DFT results

Ta3Nb5As3P5 [P1] | DFT (PBEsol) | density of electronic states g(E) within roughly 0.4 eV on either side of the Fermi level: 0.226 states/eV per atom